First-principles data

An O atom (neighbours Ga at 1.90 Å (which has 4 O), In at 2.18 Å (5 O), In at 2.27 Å (6 O), In at 2.27 Å (5 O)) in amorphous InGaZnO4 (cooled at 3 K/ps) (defect-free, quenched sample 3, 1 eV broadening, energy scale calibrated to ZnO's measured peak) was studied in LAK with a full core hole on r2SCAN geometries (remark: not checked against measurements; a learned potential made the glass), where its peak cross-section of the O K-edge absorption (1st of 3 peaks) equals 1.23 Mb, its peak cross-section of the O K-edge absorption (2nd of 3 peaks) equals 0.73 Mb and its peak cross-section of the O K-edge absorption (3rd of 3 peaks) equals 0.39 Mb. An O atom (of a hydroxyl; neighbours Zn at 2.01 Å (which has 4 O), Zn at 2.01 Å (4 O), Zn at 2.04 Å (4 O); H at 0.977 Å; 0.98 Å from the defect) at interstitial H (charge +1; as a hydroxyl; nearest metals Zn at 2.4 Å, Zn at 2.5 Å, Zn at 2.6 Å, Zn at 2.6 Å and Ga at 2.8 Å) in Ga-Zn-O in the amorphous phase (Ga:Zn at. ratio 1:5) (1 eV broadening, energy scale calibrated to ZnO's measured peak) was studied in r2SCAN with a full core hole (remark: not checked against measurements; a learned potential made the glass), where its peak cross-section of the O K-edge absorption (the only peak) equals 1.70 Mb. An O atom (neighbours In at 2.10 Å (which has 5 O), In at 2.11 Å (3 O), In at 2.29 Å (6 O); 2.41 Å from the defect) at an O vacancy (charge 0; the missing O was bonded to 4 In; nearest metals In at 1.7 Å, In at 2.4 Å, In at 2.5 Å, In at 2.8 Å and Zn at 3.7 Å) in In-Zn-O in the amorphous phase (In:Zn at. ratio 2:1) (1 eV broadening, energy scale calibrated to ZnO's measured peak) was studied in LAK with a full core hole on r2SCAN geometries (remark: not checked against measurements; a learned potential made the glass; includes a lasting rearrangement of the glass), where its peak cross-section of the O K-edge absorption (1st of 4 peaks) equals 0.32 Mb, its peak cross-section of the O K-edge absorption (2nd of 4 peaks) equals 0.79 Mb, its peak cross-section of the O K-edge absorption (3rd of 4 peaks) equals 0.78 Mb and its peak cross-section of the O K-edge absorption (4th of 4 peaks) equals 0.36 Mb. An O atom (neighbours Ga at 1.87 Å (which has 5 O), In at 2.17 Å (6 O), In at 2.28 Å (6 O), In at 2.41 Å (6 O)) in In-Ga-O in the amorphous phase (In:Ga at. ratio 2:1) (defect-free, quenched sample 8, 1 eV broadening, energy scale calibrated to ZnO's measured peak) was studied in r2SCAN with a full core hole (remark: not checked against measurements; a learned potential made the glass), where its peak cross-section of the O K-edge absorption (1st of 2 peaks) equals 1.61 Mb and its peak cross-section of the O K-edge absorption (2nd of 2 peaks) equals 0.70 Mb.